{"compound": "gaseous TeHEt⁺", "system": "doublet, cation of: ethylhydridotellurium", "method": "ωB97X-D3(BJ)", "Te-H distance (center to ligand) [Å]": 1.656, "Te-C distance (center to ligand) [Å]": 2.123, "C-Te-H angle [degrees]": 94}